Calculated properties

[r2SCAN] a-Ga-Zn-O (cation ratio Ga:Zn = 1:1), 36 Zn atoms, defect-free, quenched sample 5 (remark: such values missed their lab check; a learned potential made the glass): mean size of the quadrupole coupling C_Q of ⁶⁷Zn (over all) = 23.5 MHz, mean size of the quadrupole coupling C_Q of ⁶⁷Zn (over the 3 bonded to 3 O) = 47.4 MHz, mean size of the quadrupole coupling C_Q of ⁶⁷Zn (over the 26 bonded to 4 O) = 21.1 MHz, mean size of the quadrupole coupling C_Q of ⁶⁷Zn (over the 6 bonded to 5 O) = 21.3 MHz